Simulation summary

Crystal & Space group & Method & Polycrystalline shear wave velocity [km s⁻¹] & Debye characteristic temperature from elastic data [K] \\
\hline
trigonal Sc$_3$NiPt$_2$ & P-3m1 & PET-OMAD-S (machine-learned potential) & 2.133 & 279.1 \\
GdCuMnGe2 & I-4m2 & DFT-r2SCAN & 2.686 & 341.3 \\
Al4AsSb3 & P3m1 & BEEF-vdW & 2.750 & 296.8 \\
Zn2SeTe & Pmc21 & DFT-PBEsol & 2.135 & 242.8 \\
orthorhombic Ti$_2$Ni$_3$Pd$_3$ & C222 & EAM (force field) & 1.711 & 237.9 \\
triclinic Mg$_4$Hg$_2$TeS$_5$ & P1 & PET-OMAD-S (machine-learned potential) & 1.861 & 214.0 \\
monoclinic CdHgZn$_2$TeSe$_3$ & Cm & Stillinger-Weber (force field) & 2.078 & 231.4 \\
trigonal In$_5$AlP$_6$ & P3m1 & DFT-PBEsol & 2.740 & 313.4 \\
tetragonal Ga$_5$PSb$_4$ & I-4 & DFT-PBEsol & 2.532 & 280.4 \\
monoclinic Zn$_5$Ag$_3$Al$_4$ & Cm & DFT-r2SCAN & 2.497 & 331.4 \\
monoclinic Cd$_2$ZnSeTeS & Cc & PET-MAD-S 1.6 (machine-learned potential) & 1.844 & 204.8 \\
ScMnFe3Co & R3m & MACE-MPA-0 (machine-learned potential) & 3.014 & 420.8 \\
monoclinic HgZn$_3$Te$_3$S & Cm & PET-OMAD-S (machine-learned potential) & 1.818 & 201.6 \\
LaTi2GaC & P4/mmm & DFT-PBEsol & 2.907 & 367.0 \\
InAl3P2Sb2 & P-4m2 & DFT-HSE06 & 3.037 & 339.6 \\
orthorhombic MgCd$_4$SeTe$_4$ & Imm2 & DFT-PBEsol & 1.590 & 166.5 \\
Sr2ZnNi3Si4N2 & C222 & PET-OMat-S (machine-learned potential) & 3.208 & 429.8 \\
monoclinic Ta$_4$Ni$_5$Ir$_3$ & C2/m & MACE-MPA-0 (machine-learned potential) & 2.593 & 357.9 \\
tetragonal Zr$_4$Ta$_4$AgAu$_3$ & I4mm & PET-OMAD-S (machine-learned potential) & 1.966 & 247.8 \\
triclinic Mg$_4$ZnCdSe$_6$ & P1 & MACE-MPA-0+D3(BJ) (machine-learned potential) & 2.066 & 233.6 \\
orthorhombic ZnRuGa & Pmmm & DFT-HSE06 & 2.777 & 361.1 \\
monoclinic AuIn & C2/m & DFT-PBEsol & 0.919 & 111.1 \\
Br$_2$Cl$_2$CsOTa & No. 5 & DFT-PBEsol & 1.419 & 154.4 \\
tetragonal Ga$_5$P$_4$As & I-4m2 & DFT-PBEsol & 3.397 & 409.2 \\